Task: estimate the DFT (r2SCAN) result for Hf2Hg (I4/mmm).
Answer: reflectivity at 450 nm 52 %, reflectivity at 550 nm 48 %, reflectivity at 633 nm 50 % and reflectivity at 650 nm 50 %

Q: What does DFT (r2SCAN) give for Pt3GaB (P21/m)?
A: The reflectivity at 450 nm is 50 %, the reflectivity at 550 nm is 52 %, the reflectivity at 633 nm is 51 % and the reflectivity at 650 nm is 52 %.